Simulation summary

Formula, Symmetry, System, Method, ΔHf [eV atom⁻¹], measured
Sn2GeO4, Pc, -, r2SCAN+rVV10, -1.6, -
IrPtSnSiSb, Pc, no spin, r2SCAN+rVV10, -0.5, -
CuW2O6, Immm, -, r2SCAN+rVV10, -2.0, -
Mg3GaN3, C2/m, -, r2SCAN meta-GGA, -0.8, -
γ-orthorhombic boron, -, -, r2SCAN meta-GGA, 0.0, "B (amorphous): formation enthalpy 0.9 kcal/mol (298 K, relative to crystalline beta boron)"
LaHfO, P-3, -, r2SCAN meta-GGA, -2.0, -
HgSiSF6, P-1, no spin, r2SCAN meta-GGA, -2.4, -
Cu3Fe2O6, Im-3m, -, r2SCAN+U, -1.1, -
V8Cr4Ni3Si, Cmmm, -, r2SCAN meta-GGA, -0.2, -
C-type iron(III) metaphosphate, -, -, r2SCAN+U, -2.3, -
HfTe2O5F2, Cmme, -, HSE06+D3, -2.0, -
Fe2ScF9, P-3m1, -, r2SCAN+U, -3.2, -